Computed values

formula & space group & system & functional & result & measured \\
\hline
Mg3ZnS4 & Cmmm & - & HSE06 & theoretical smallest direct gap 2.469 eV & - \\
tetragonal Pt2Mo & I4/mmm & - & PET-OMAD-S (machine-learned potential) & energy of formation -0.2 eV per atom & - \\
tetragonal Cu3YGe & P4mm & - & PBEsol & bulk modulus 115 GPa & - \\
CsScGeBr6 & P312 & at 4 GPa & DSH & theoretical band gap 4.3 eV & - \\
monoclinic Ga4Se3S & Cm & - & HSE06+D3(BJ) & theoretical smallest direct gap 1.965 eV & - \\
monoclinic Au2B2STe2Se & C2 & - & PBEsol & hole mass (harmonic mean over directions) 0.573 m_e & - \\
orthorhombic GaTi5 & Cmmm & - & r2SCAN & lowest optical phonon at the zone centre (negative if imaginary) 166.3 cm⁻¹ & - \\
tetragonal CuNa2RbS2 & I4/mmm & - & mBJ & mean electron mass 0.53 electron masses & - \\
MoCr7 & I4/mmm & -1% biaxial strain in the (001) plane & HSE06 & volume 12 Å³ per atom & - \\
orthorhombic TiSrO3 & Imma & - & HISS & theoretical band gap 4.1 eV & TiSrO3 (perovskite): band gap 3.2 eV (indirect, approximate) \\
Ni2AuSn & Fm-3m & - & PBEsol & energy of formation -0.2 eV per atom & - \\
hexagonal LuCaS2 & P6_3/mmc & - & PBEsol & elastic constant C33 148.9 GPa; elastic constant C44 57.91 GPa; Poisson's ratio (Hill average) 0.237; longitudinal speed of sound in a polycrystal 5.120 km/s; transverse speed of sound in a polycrystal 3.007 km/s; elastic Debye temperature 363.4 K & - \\